| formula | symmetry | case | method | vacuum work function [eV] |
|---|---|---|---|---|
| (001)-oriented La2PbSb3Se2 surface | C2/m, monoclinic | - | r2SCAN+rVV10 | 4.06 |
| (0001)-oriented tin ditelluride surface | P-3m1, trigonal | - | r²SCAN | 5.36 |
| Re5IrAl7 | I4mm | (110) surface | GGA-PBEsol | 4.61 |
| (331)-oriented intermetallic Sc2OsGa surface | Fm-3m, cubic | - | r²SCAN | 3.71 |